Simulation summary

CaCuSeF (P4/nmm)
functional: r²SCAN
E_form: -2.22 eV atom⁻¹

ordered TiTe0.5Se1.5 (No. 12)
functional: r²SCAN+rVV10
stiffness matrix element C11: 39.8 GPa
stiffness matrix element C12: 11.8 GPa
stiffness matrix element C13: 23.1 GPa
stiffness matrix element C22: 101 GPa
stiffness matrix element C23: 26.3 GPa
stiffness matrix element C33: 74.3 GPa

Cs2Pd2NpSe4 (No. 12)
functional: r²SCAN+rVV10
nearest-neighbour Pd–Se distance: 2.48 angstrom
nearest-neighbour Np–Se distance: 2.84 angstrom
nearest-neighbour Cs–Se distance: 3.58 angstrom

Y2Ti2Co15 (No. 166)
functional: r²SCAN
intraband plasma frequency: 2.76 eV
square root of the mean-square Fermi velocity: 2.51 ×10⁵ m/s
ρλ: 20.4 ×10⁻¹⁶ Ω m²
ħω_p,min: 2.70 eV
maximum plasma energy ħω_p: 2.79 eV
best-axis ρλ: 20.1 ×10⁻¹⁶ Ω m²

lutetium oxide (Lu2O3) (No. 167)
functional: r²SCAN
zz component of the Lu electric-field-gradient tensor in its principal axis system: 11.1 ×10²¹ V/m²
EFG asymmetry parameter η at the Lu site: 0.00
Lu quadrupolar coupling constant C_Q (absolute value): 935 MHz
highest-frequency Lu NQR line: 200 MHz
zz component of the O electric-field-gradient tensor in its principal axis system: -0.81 ×10²¹ V/m²
EFG asymmetry parameter η at the O site: 0.03

Ti11O18 (No. 1)
functional: r²SCAN+U
shear elastic modulus: 71.8 GPa
Young's modulus: 189 GPa
transverse contraction ratio: 0.32
volumetric mass density: 4.25 g cm⁻³
B: 171 GPa
universal anisotropy index (5G_V/G_R + K_V/K_R − 6): 0.03

Ba2PdAg3Sn4 (P-4m2)
functional: r²SCAN
density of states at the Fermi level with spin-orbit coupling: 0.50 per eV per atom

BaSc2As2O (P4/mmm)
functional: r²SCAN
reflectance at 450 nm: 34 %
reflectance at 550 nm: 29 %
reflectance at 633 nm: 28 %
reflectance at 650 nm: 29 %

Cd2PdNpO6 (No. 12)
functional: r²SCAN+U
E_form: -1.82 eV atom⁻¹

Sr3FeN3 (No. 176)
functional: r²SCAN
remark: metallic, and in good metals electrons carry most of the heat
B/G ratio: 1.67
longitudinal sound velocity: 4.91 km/s
shear wave velocity: 2.83 km/s
mean acoustic wave velocity: 3.14 km/s
θ_Debye: 351 K
minimal lattice thermal conductivity (k_min): 0.83 W m-1 K-1

LaY2Au6 (Immm)
functional: r²SCAN
CIE L*: 73
CIE a*: 5
CIELAB yellow-blue coordinate b*: 2
chroma in the CIE L*a*b* colour space: 6

Ba6PSe2Cl3 (No. 12)
functional: r²SCAN+rVV10
Bader volume averaged over Ba sites: 29.7 Å3
Bader volume averaged over P sites: 41.8 Å3
Bader volume averaged over Se sites: 41.4 Å3
Bader volume averaged over Cl sites: 33.8 Å3

La2O2(O2) (No. 12)
functional: r²SCAN
Bader volume averaged over La sites: 18.5 Å3
Bader volume averaged over O sites: 13.5 Å3

Ni4Cu2Al (No. 11)
functional: r²SCAN
orbital-resolved DOS at E_F for Ni 3d (eV⁻¹ per Ni atom): 1.01
orbital-resolved DOS at E_F for Cu 3d (eV⁻¹ per Cu atom): 0.15
orbital-resolved DOS at E_F for Al 3p (eV⁻¹ per Al atom): 0.23

CaLaPd8B2 (P6/mmm)
functional: r²SCAN
(ρλ)_max (worst transport axis): 43.0 ×10⁻¹⁶ Ω m²

CaMn(SO4)2 (No. 164)
functional: r²SCAN+U
n-type DOS effective mass: 1.8 m0
effective density of states for electrons at room temperature: 6.3e+19 cm⁻³
energy separation to the next conduction band of the same spin: 0.38 eV
m_h*: 6.1 m0
hole density-of-states effective mass: 8.8 m0
valence band effective density of states N_v at room temperature: 6.6e+20 cm⁻³